{"compound": "Pd3Ni4 (11-20) surface", "space_group": "R3m, no. 160", "system": "6.6 Å thick film", "method": "PET-OMat-S (machine-learned potential)", "surface energy [J/m2]": 1.74}
{"compound": "SrFeB (100) surface", "space_group": "P4/nmm, no. 129", "system": "5.5 Å thick film", "method": "HSEsol", "remark": "doubtful: it includes the strain energy of another functional's geometry", "surface energy [J/m2]": 1.27}
{"compound": "Sc2N (001) surface", "space_group": "I41/amd, no. 141", "system": "4.7 Å thick film", "method": "DFT (LDA)", "remark": "doubtful: it includes the strain energy of another functional's geometry", "surface energy [J/m2]": 1.56}
{"compound": "YLuO3", "space_group": "R-3", "system": "(0001) surface, 19.8 Å film", "method": "HISS", "remark": "doubtful: it includes the strain energy of another functional's geometry", "surface energy [J/m2]": 1.63}
{"compound": "Hf2ZrNi (110) surface", "space_group": "P4/mmm, no. 123", "system": "11.2 Å thick film", "method": "DFT-HSE06", "remark": "doubtful: it includes the strain energy of another functional's geometry", "surface energy [J/m2]": 1.65}
{"compound": "Au4Ag5 (110) surface", "space_group": "I4/mmm, no. 139", "system": "6.1 Å thick film", "method": "DFT-PBEsol", "surface energy [J/m2]": 1.11}
{"compound": "Mn2CoAl2B2 (100) surface", "space_group": "Cmmm, no. 65", "system": "4.3 Å thick film", "method": "r2SCAN+rVV10", "remark": "doubtful: it includes the strain energy of another functional's geometry", "surface energy [J/m2]": 2.92}
{"compound": "Ag2In3", "space_group": "C2/m", "system": "(110) surface, 9.0 Å film", "method": "TM", "remark": "doubtful: it includes the strain energy of another functional's geometry", "surface energy [J/m2]": 0.75}